| Compound | Method | Remark | φBn [eV] | φBp [eV] |
|---|---|---|---|---|
| P-3m1 NiTe2(0001) on Fd-3m Si(111) | r2SCAN+rVV10 with HSE06 band edges | this method failed a lab check: a barrier's change between two metals on one substrate | 0.141 | 0.974 |
| Pt2Ge contact to BeTe(001) | r2SCAN with HSE06 band edges | this method failed a lab check: a barrier's change between two contacts on one III–V crystal; this method failed a lab check: a barrier's change between two nitrides or other such compounds on Si or Ge | 1.97 | 0.443 |
| tetragonal Sr2TiO4(001) covered by bcc V(100), fit 2 | r2SCAN+rVV10 with HSE06 band edges | this method failed a lab check: a barrier's change between two metals on one substrate | -0.0776 | 3.61 |
| hexagonal Si3N4(10-10) covered by tetragonal W2B(101) | r2SCAN+rVV10 with HSE06 band edges | this method failed a lab check: a barrier's change between two metals on one substrate | 3.67 | 2.12 |